Simulation summary

Crystal; Symmetry; observed; Theory; Speed of sound (shear waves, polycrystal) [km s⁻¹]; Debye temperature from elastic constants [K]
In4Te3S; Pm; -; PBEsol; 1.657; 179.2
HfZrTa2V4Ge4; I4mm; -; MACE-MPA-0 (machine-learned potential); 2.613; 346.6
In2YKI5Cl; P1; -; PET-OMAD-S (machine-learned potential); 0.843; 81.44
SrSF; C2/m; -; PBEsol; 2.661; 330.6
Y2InScN4; C2/m; -; PBEsol; 4.166; 584.5
Tl2HfZrS4Cl2; Pm; -; PET-OMat-S (machine-learned potential); 1.426; 157.6
Cs8AsPI2; C2/m; -; PET-OMat-S (machine-learned potential); 0.831; 70.77
RuPt; P4/mmm; -; PET-OMAD-S (machine-learned potential); 3.055; 418.8
Ba2La2O2Se2S; C2/m; -; HSE06; 2.090; 230.7
CsRbLi4BiSb; Pmm2; -; LDA; 1.695; 181.9
CoPtIrTi; Pmmm; -; HSE06; 3.385; 470.9
SnCuLaS3; P2_1/m; -; PBEsol; 1.780; 208.9
NiPtIrTa; Pmmm; -; PBEsol; 2.814; 386.9
MgBa2As2; Cmc2_1; -; PBEsol; 2.179; 227.9
IrPt; Pmmn; -; PBEsol; 2.624; 357.6
palladium silicide; Immm; Pd2Si (P-62m): Debye temperature = 337 K (calorimetric, low-temperature specific heat); PBEsol; 2.393; 334.8
InAu6; C2/m; -; PBEsol; 1.136; 148.1
AgV3; Cmmm; -; HSE06; 2.477; 343.8
GaB2NP2; P3m1; -; PBEsol; 5.781; 836.2
Zn2HgCdTe2Se2; P2; -; PBEsol; 1.722; 189.3
Pt9Ti2Hf; P-3m1; -; MACE-MPA-0 (machine-learned potential); 2.452; 326.2
Cr2Te3Se; P2_1; -; SevenNet-0 (machine-learned potential); 2.136; 246.2
Mo9WNb2; Immm; -; PET-OMAD-S (machine-learned potential); 2.836; 378.8
Ga4AlP3As2; R3m; -; PBEsol; 3.323; 397.1